DFT results

When BNi2Zn (#12) is calculated with DFT-r2SCAN, the net spin moment is 0.0 μB/atom. When F7LiMgV (#20) is calculated with PBE+U (remark: the magnetic order is undecided), the net spin moment is 0.1 μB/atom. We ran DFT-r2SCAN on AgB2LiS5 (#20) and found that its net spin moment is 0.0 μB/atom. We ran DFT-r2SCAN on NaLaBe4N4 (I422) and found that its net spin moment is 0.0 μB/atom. We ran r2SCAN+U on Cl4CrF2K2 (#12) (remark: the magnetic order is undecided) and found that its net spin moment is 0.0 μB/atom. We ran DFT-r2SCAN on NiO6PdPt2 (#65) and found that its net spin moment is 0.0 μB/atom. When Hf3GeN (Cmcm) is calculated with r2SCAN+rVV10, the net spin moment is 0.0 μB/atom. We ran DFT-r2SCAN on Fe3NiAs2 (Pm) and found that its net spin moment is 0.0 μB/atom.